Calculated properties

Formula & Space group & System & Theory & Result \\
\hline
BiAlS$_{3}$ & #40 & hydrogen interstitial (H$_{\mathrm{i}}$) & the study of a defect in DD-RSH-CAM (with r2SCAN+rVV10's lattice and size correction) & E$_{A}$ − E$_{VBM}$ of the defect (DD-RSH-CAM) 1.98 eV; min(E$_{T}$ − E$_{V}$, E$_{C}$ − E$_{T}$) for the deepest defect level in DD-RSH-CAM 1.04 eV; interstitial H donor level below the CBM (DD-RSH-CAM) 1.04 eV; DD-RSH-CAM defect formation energy of the +1 hydrogen interstitial at the valence band edge (relative to gaseous H$_{2}$) -0.50 eV \\
KSO2Br & Pmmn & B on S's site & the study of a defect in DD-RSH-CAM (with r2SCAN+rVV10's lattice and size correction) & E$_{A}$ − E$_{VBM}$ of the defect (DD-RSH-CAM) 0.75 eV; min(E$_{T}$ − E$_{V}$, E$_{C}$ − E$_{T}$) for the deepest defect level in DD-RSH-CAM 0.75 eV \\